## VZr2HfO8 (#121)
PET-OMat-S (machine-learned potential) results
remark: without LO-TO splitting
maximum zone-center phonon frequency (no LO-TO splitting): 709 cm-1